Cu₈P(100) slab (I4/mmm), 15.1 Å slab
functional: DFT-HSE06
theoretical E_g: 0.00 eV